monoclinic Si2GeN4(010) surface [P21/m, monoclinic], slab thickness = 5.9 Å | PET-OMAD-S (machine-learned potential) | surface energy γ: 2.48 J/m2
α-LiFeO2-type lithium indium oxide(100) surface, slab thickness = 8.7 Å | PBE+rVV10L | electron affinity: 3.62 eV